Calculated properties

An In atom (bonded to 5 O; to 6 O without the defect; 2.30 Å from the defect) at an O vacancy holding one H (charge -1; as H on metal; the missing O was bonded to 2 In and 1 Ga; nearest metals Ga at 1.9 Å, In at 2.3 Å, In at 2.3 Å, In at 3.3 Å and In at 3.5 Å) in amorphous In-Ga-Zn-O (In:Ga:Zn = 3:2:1) was studied in LAK on r2SCAN geometries (remark: such values missed their lab check, which had only other elements; a learned potential made the glass; it may ionize in a larger cell; metals trap two of the electrons, and in HSE06 such forms are almost never as stable as charge +1), where its quadrupole coupling constant C_Q of ¹¹⁵In equals 287 MHz.

An In atom (bonded to 6 O at 2.11 to 2.25 Å) in amorphous In-Ga oxide (In:Ga = 2:1) (defect-free, quenched sample 6) was studied in r2SCAN with semicore states (remark: such values missed their lab check, which had only other elements; a learned potential made the glass), where its quadrupole coupling constant C_Q of ¹¹⁵In equals 44 MHz.

Within r2SCAN, an In atom (bonded to 6 O; 3.08 Å from the defect) at interstitial H (charge +1; as a hydroxyl; nearest metals In at 2.6 Å, In at 2.8 Å, In at 2.9 Å, In at 2.9 Å and In at 3.1 Å) in a-InZnO (In:Zn = 5:1) (remark: such values missed their lab check, which had only other elements; a learned potential made the glass) is found to have a quadrupole coupling constant C_Q of ¹¹⁵In of 199 MHz and an EFG asymmetry parameter η of 0.81.

An In atom (bonded to 5 O; to 6 O without the defect; 2.92 Å from the defect) at interstitial H (charge -1; as a hydroxyl; nearest metals Zn at 2.5 Å, In at 2.6 Å, In at 2.6 Å, Zn at 2.7 Å and In at 2.9 Å) in a-InZnO (In:Zn = 2:1) was studied in r2SCAN (remark: such values missed their lab check, which had only other elements; a learned potential made the glass; it may ionize in a larger cell; metals trap two of the electrons, and in HSE06 such forms are almost never as stable as charge +1; includes a lasting rearrangement of the glass), where its quadrupole coupling constant C_Q of ¹¹⁵In equals 271 MHz and its EFG asymmetry parameter η equals 0.59.